[r2SCAN+rVV10] α-cristobalite SiO2(101) slab bearing 4.9 single silanols (≡Si-OH) per square nanometer of surface, loss peak (mostly the O-H stretch of hydrogen-bonded OH bonded to Si; the lower in wavenumber of 2 such) in the infrared difference spectrum (after less before, reacting groups only, field normal to the surface, 20 cm-1 line width) of the step Zr-O-H* + HfCl4 → Zr-O-HfCl3* + HCl (earlier: ZrCl4 binds at O-H and loses Cl as HCl, then H2O replaces the grafted group's Cl with OH, releasing HCl (three times)), 1.6 nm² surface cell (remark: such values missed their lab check in r2SCAN+rVV10; the product may have lower forms): vibrational frequency in the harmonic approximation = 3334 cm⁻¹